## cubic scandium oxide, zirconium substitutional on scandium, charge state -1, at the Sc site coordinated by 6 O at 2.08–2.16 Å
r²SCAN results
remark: such values missed their lab check, which had only other elements
initial-state Sc 2p core-level binding energy shift relative to the pristine crystal for an atom 3.2 Å from the defect center: -0.16 eV
initial-state ΔEB(Sc 2p), defective minus perfect crystal, for a single atom 3.3 Å from the defect centre (lower signed value of 2 site types there): -0.30 eV
initial-state Sc 2p core-level binding energy shift relative to the pristine crystal, averaged over 2 atoms at 3.3 Å from the defect center (higher value of 2 inequivalent site types at that distance): -0.15 eV
initial-state Sc 2p BE shift vs. pristine bulk (2-atom average, 3.4 Å from defect center, 3rd highest value of 3 site types there): -0.78 eV
Sc 2p BE(defective) − BE(pristine), initial state only, single atom, 2nd highest value of 3 kinds of site at 3.4 Å from the defect centre: -0.55 eV
average Sc 2p BE shift vs. the defect-free crystal in the initial-state approximation (2 atoms 3.4 Å from the defect centre, highest-valued of 3 groups at this distance): -0.07 eV